formula  symmetry  theory  enthalpy of formation [eV/atom]
InGaB3Sb5  Cm  GGA-PBEsol  0.33
SrMgZn2Ga  Imm2  WC  -0.26